HSE06 ΔSCF on r2SCAN+rVV10 geometries predicts that a surface Ge atom (bonded to 3 Ge, and to Al of the adsorbate; 0.1 Å above the adsorbate-free surface's top heavy atom) beside the adsorbed product of the step Ge-H* + AlMe3 → Ge-AlMe2* + CH4 on dimerized Ge(100) (2×1) with a monolayer of H, one on each dimer atom (coverage 0.78 per nm²) (remark: its lab check passed, but had no case like this; a 3p hole stands in for the 3d one; the product may have lower forms) has a Ge 3d5/2 core-level binding energy (CLBE, from the surface's pre-adsorption vacuum level, aligned to one measured peak) of 33.47 eV and a ΔEB(Ge 3d5/2) relative to the substrate line of -0.23 eV.